BEEF-vdW gives Ag8Cu [P-31m, trigonal] (remark: doubtful: it includes the strain energy of another functional's geometry) an energy of formation of 0.06 eV per atom.
DFT (PBEsol) predicts that Ti5Zn2Al [I4/mmm, tetragonal] has an energy of formation of -0.25 eV per atom.
DFT (PBEsol) gives Y4SnTe4 [C2/m] an energy of formation of -1.30 eV per atom.
PET-OMAD-S (machine-learned potential) gives Cu2SiS3 [Cmc21] an energy of formation of -0.49 eV per atom.
MACE-MPA-0 (machine-learned potential) gives Ir2NiRu5Cu4 [Cm, monoclinic] an energy of formation of 0.12 eV per atom.
r2SCAN+D4 predicts that In3Ga5P8 [Fmm2, orthorhombic] (remark: doubtful: it includes the strain energy of another functional's geometry) has an energy of formation of -0.44 eV per atom.
r2SCAN+rVV10 gives Ti3Zn3N [Fd-3m, cubic] an energy of formation of -0.84 eV per atom.
HSE06 hybrid DFT predicts that Ti3Mo3Ge2Si [P-62m, hexagonal] (remark: doubtful: it includes the strain energy of another functional's geometry) has an energy of formation of -0.58 eV per atom.